Simulation summary

In2O3 (Ia-3) with Mo on 1.56% of the In sites (4.8×10²⁰ cm⁻³), periodic array of neutral dopants, site beside 6 O, at the undoped r2SCAN lattice, site symmetry -3, no spin-orbit coupling by TASK on r2SCAN geometries (remark: the same calculation in HSE06 missed its lab check; another form is close in energy, and other methods may prefer it; dopant states pin the Fermi level, so the carrier count is an estimate) → calculated shift in bandgap energy from the undoped to the doped crystal (host-like band edges) 0.074 eV